Computed values

formula  symmetry  case  functional  remark  energy of substitution [eV]
Hf2Ti2Al3  Cmmm  Sc substituting for Hf, 1 in 8  r2SCAN meta-GGA  -  0.31
Y3Zn9Al2  C2/m  Pb substituting for Al, 1 in 4  mBEEF  doubtful: it includes the strain energy of another functional's geometry  0.60
A15 V₃Al  -  Re_Al center, 1 out of 8  PET-MAD-S 1.6 (machine-learned potential)  -  -0.36
triclinic In₃Ga₅P₂As₆  P1  Be_Ga center (site 1 of 5), 1 out of 10  r2SCAN meta-GGA  -  0.83
trigonal WMoS₂Se₂  P3m1  Sb_Se center (next to 3 Mo), 1 out of 8  SevenNet-0+D3(BJ) (machine-learned potential)  -  1.02
In8As7Sb  R3  N substituting for As (site 2 of 3), 1 in 14  r2SCAN+SOC  doubtful: it includes the strain energy of another functional's geometry  1.61
InAl4PAs4  R3m  Se substituting for As (site 3 of 4), 1 in 16  HSE06 hybrid DFT  -  0.67
rhombohedral Sr₃GeN₃  R3̄  P_Ge center, 1 out of 6  DFT (PBEsol)  doubtful: the cell isn't fully relaxed  -1.54
YCoSn  Pnma  Pt substituting for Co, 1 in 8  PET-OMat-S (machine-learned potential)  -  -1.55
monoclinic PbCd₃Se₂Te₂  Cm  Cl_Se center (4-fold site), 1 out of 8  DFT (PBEsol)  -  0.04
Nb5Si3  Fmmm  Sr substituting for Nb (site 1 of 3), 1 in 20  SevenNet-0 (machine-learned potential)  -  4.13
tetragonal HfWTi₂O₈  P4̄m2  Nb_W center, 1 out of 4  DFT (PBEsol)  doubtful  -2.48
Au7Cu2  P-31m  Pt substituting for Au (next to 6 Au and 6 Cu), 1 in 21  r2SCAN meta-GGA  doubtful  -0.23
HfTaNb2C4  R3m  B substituting for C (next to 3 Hf and 3 Nb), 1 in 16  HSE06 hybrid DFT  -  0.53
C15 Laves phase TaV₂  -  In_Ta center, 1 out of 8  r2SCAN meta-GGA  -  0.85
trigonal CdHg₅S₂Te₄  P3m1  P_Te center (site 3 of 4), 1 out of 12  MACE-MPA-0 (machine-learned potential)  -  0.83
hexagonal Hf₄SbAs₂P  P6̄m2  In_Sb center, 1 out of 4  mBEEF  doubtful  1.46
L10 CoPt  -  Rh_Pt center, 1 out of 16  HSE06 hybrid DFT  doubtful: it relaxed to a cell whose proportions differ from the given one's by over 8%  0.37
tetragonal Zr₂ZnAl  I4/mmm  Pb_Al center, 1 out of 8  TM  doubtful: it includes the strain energy of another functional's geometry  0.53
chalcopyrite magnesium germanium arsenide  -  Ni_Ge center, 1 out of 8  r2SCAN meta-GGA  -  1.72
tetragonal Mn₂CoPtNi₂Al₂  P4̄m2  Cd_Mn center, 1 out of 8  vdW-DF2  doubtful: it includes the strain energy of another functional's geometry  1.39
H2P2ZrO6  -  F substituting for O in a sheet, 1 in 18  SevenNet-0+D3(BJ) (machine-learned potential)  -  0.20
CaCu2Sb2O4Se2  P-1  As substituting for Se, 1 in 8  rVV10  doubtful  0.86
Y3Si2  P4/mbm  La substituting for Y (4-fold site), 1 in 18  PET-OMat-S (machine-learned potential)  -  0.65
zircon lutetium orthovanadate  -  Ge_V center, 1 out of 6  HSE06 hybrid DFT  doubtful: it includes the strain energy of another functional's geometry  5.99
tetragonal NbRh  P4/mmm  Pb_Nb center, 1 out of 16  PET-OMat-S (machine-learned potential)  -  1.00
rhombohedral KInCl₃  R3  Cd_In center (site 1 of 2), 1 out of 8  SCAN+rVV10  doubtful: it includes the strain energy of another functional's geometry  0.83
tetragonal Ge₂Si₃  I4₁  Ga_Si center (next to 1 Ge and 3 Si), 1 out of 24  r2SCAN+SOC  doubtful: it includes the strain energy of another functional's geometry  0.48
monoclinic silicon diselenide  P2₁/c  Pb_Si center (site 2 of 2), 1 out of 8  PET-OMAD-S (machine-learned potential)  doubtful: it includes the strain energy of another functional's geometry  1.38
orthorhombic ScPt₂  Fddd  Ni_Pt center (next to 6 Pt and 6 Sc), 1 out of 16  r2SCAN meta-GGA  -  1.27
monoclinic Ca₂PtGe₂  C2/m  Pb_Ge center (4-fold site), 1 out of 12  HSE06 hybrid DFT  -  0.60
tetragonal Y₂HfPt₃Si₄  P4̄m2  Au_Pt center (8-fold site), 1 out of 9  SevenNet-0 (machine-learned potential)  -  1.01